{"compound": "BaCuPTe4", "space_group": "No. 82", "method": "DFT (r2SCAN)", "remark": "doubtful: the gap is so narrow that the bands may be inverted", "m_e* [mₑ]": 1.16}